Calculated properties

trigonal sodium uranyl tricarbonate was studied in r²SCAN shifted to the HSE06 gap, where its refractive index extrapolated to infinite wavelength equals 1.65, its optical permittivity ε_opt equals 2.74, its optical constant n at 589 nm equals 1.68, its optical birefringence (λ → ∞) equals 0.084, its double refraction for 589 nm light equals 0.101 and its Vd equals 33. In experiments on Na4UO2(CO3)3 (phase not stated), the refractive index is 1.645 (at 589 nm, middle principal value).

Within r2SCAN meta-GGA, SrY2PdO5 (P4/mbm) is found to have a ⟨q_Bader⟩(Sr) of 1.62 e, a ⟨q_Bader⟩(Y) of 2.19 e, a ⟨q_Bader⟩(Pd) of 0.73 e and a ⟨q_Bader⟩(O) of -1.34 e.

BaSrZrNbO6 (F-43m) was studied in r2SCAN meta-GGA, where its ε′(633 nm) equals 1.6 and its imaginary permittivity ε″ at 633 nm equals 0.16.

Within r²SCAN+rVV10, trigonal Ba2TeBr2 (P-3m1) is found to have an EFG tensor eigenvalue Vzz for Br of -0.093 ×10²¹ V/m², an EFG asymmetry parameter η at the Br site of 0.00, a magnitude of the Br quadrupole coupling constant of 0.691 MHz and a highest Br NQR frequency of 0.346 MHz.

triclinic K2VSeS2 (P-1) was studied in r²SCAN+rVV10, where its NN V–S separation equals 2.15 Å, its NN V–Se separation equals 2.28 Å and its NN K–S separation equals 3.15 Å.

rhombohedral Rb4La3PuSe8 (R-3m) was studied in r²SCAN+rVV10, where its on-site magnetic moment m_Pu equals 4.85 μB.

hexagonal Co5Ni (P-62m) was studied in r2SCAN meta-GGA, where its EFG tensor eigenvalue Vzz for Ni equals -0.46 ×10²¹ V/m², its EFG asymmetry parameter η at the Ni site equals 0.00, its magnitude of the Ni quadrupole coupling constant equals 1.81 MHz and its highest Ni NQR frequency equals 0.904 MHz.

Within r2SCAN meta-GGA, cubic BaCaMgIn (F-43m) is found to have an elastic tensor component C11 of 36.2 GPa, an elastic tensor component C12 of 21.0 GPa and an elastic tensor component C44 of 25.7 GPa.

ZnSeO3 (Pnma) was studied in r2SCAN meta-GGA, where its shear modulus μ equals 46.4 GPa, its E-modulus equals 119 GPa, its Poisson ratio equals 0.29, its density ρ equals 5.57 g/cm³, its incompressibility K equals 94.1 GPa and its universal elastic anisotropy index equals 0.07. In experiments on ZnSeO3 (orthorhombic), the density is 4.75 g/cm³ (calculated from X-ray cell).

triclinic La4V5Si4O22 (P-1) was studied in r²SCAN+U, where its valence band effective density of states Nv at 300 K equals 2e+20 cm⁻³, its E(VB) − E(VB−1) in the spin channel of the valence-band maximum equals 0.01 eV and its E_VBM − E_VBM(opposite spin) equals 2.31 eV.

Within r2SCAN meta-GGA, tetragonal Ta2Ga (I4/mcm) is found to have an electron occupation of the 5d subshell per tantalum atom of 4.0, a barycentre of the filled part of the Ta 5d band referenced to the Fermi energy of -2.20 eV, an electron occupation of the 4s subshell per gallium atom of 1.0, a barycentre of the filled part of the Ga 4s band referenced to the Fermi energy of -7.72 eV, an electron occupation of the 4p subshell per gallium atom of 2.5 and a barycentre of the filled part of the Ga 4p band referenced to the Fermi energy of -3.58 eV.

orthorhombic NiPdSi2 (Pmc21) was studied in r2SCAN meta-GGA, where its formation energy per atom equals -0.5 eV atom⁻¹.